Calculated properties

[PBE] Ga7AlP3As5 (Cm): conduction-band effective mass = 0.05 m₀